Calculated properties

Compound  Space group  System  Method  Result
LaRhSi3  I4mm  -  PET-OMat-S (machine-learned potential)  enthalpy of formation -0.8 eV atom⁻¹
CdSnO2  P4mm  on the lattice of SnZnO2  vdW-DF  theoretical lowest direct bandgap 1.179 eV